Calculated properties

## In₂As₂Te₅ [P3̄m1, no. 164]
the RPA on formation and cohesion (on r2SCAN's orbitals) results
remark: from fcc In
formation energy by the RPA: -0.104 eV per atom

## MgHgTe₂ [R3m, no. 160]
AFQMC on cohesion (with the RPA's size correction) results
cohesive energy by AFQMC: 2.374 eV per atom
share of the cohesive energy that comes from correlation: 45 %